DFT results

hexagonal Ni-Pd compound NiPd5 (P-62m); r2SCAN; spin polarization near the Fermi level -67.78 %
Au2CrO2 (P-3m1), +1% biaxial strain in the (0001) plane, other dimensions held; HISS; spin polarization near the Fermi level 55.00 %; maximum site-projected spin moment 2.627 Bohr magnetons; energy difference ΔE with respect to the unstrained lattice 2.877 meV atom⁻¹; average in-plane stress (tensile positive) 3.449 GPa
tetragonal erbium iron silicide (ErFe2Si2) (I4/mmm), +2% biaxial strain parallel to (001), zero out-of-plane strain; HSE06; spin polarization near the Fermi level -4.74 %; maximum site-projected spin moment 2.985 Bohr magnetons
hexagonal Sc-Co compound Sc3Co (P63/mmc), fixed Sc3Sn cell; r2SCAN+rVV10; spin polarization near the Fermi level -28.61 %; maximum site-projected spin moment 1.953 Bohr magnetons